Q: What does LDA give for the monoclinic Cu₂GeSe₃(010) surface [Cc, no. 9] (5.9 Å thick film)?
A: The work function Φ is 5.36 eV.

Task: estimate the PBE+D3 result for the (001) surface of ZnAs [Pbca] (11.5 Å film).
Answer: ionization potential (IP) 4.69 eV

Task: estimate the PBEsol result for monoclinic GaAl₂ [C2/m, no. 12].
Answer: atomic volume 16.7 A^3/atom

Task: estimate the PBEsol result for a substitutional Br impurity at the S site (BrS) in trigonal Hf₂SSe₂Te [P3m1, no. 156] (at a (0001) biaxial strain of +1.2% (ordered structure's axes), site fraction 1/4) (remark: doubtful: it includes the strain energy of another functional's geometry).
Answer: substitution energy 0.38 eV